Computed values

GGA-PBEsol run on NiAl (Cmmm, no. 65), with -2% equibiaxial strain applied parallel to (110) finished: D(E) averaged from about 0.4 eV below to about 0.4 eV above EF = 0.421 states/eV per atom
r²SCAN run on NbMoSe4 (P-6m2), W substituting for Mo, 1 in 4 finished: D(E) averaged from about 0.4 eV below to about 0.4 eV above EF = 0.377 states/eV per atom
GGA-PBE run on SrAl4 (I4/mmm, no. 139), Ge dopant on an Al site (Ge_Al) (5-fold site), 5% Ge substitution finished: D(E) averaged from about 0.4 eV below to about 0.4 eV above EF = 0.316 states/eV per atom
WC run on PtIr3Ge2Si2 (Pm, no. 6) finished: D(E) averaged from about 0.4 eV below to about 0.4 eV above EF = 0.285 states/eV per atom